RPA on RPBE's orbitals, for r²SCAN's lowest face run on FeSi-type AuBe finished: surface energy by the RPA = 1.46 J/m²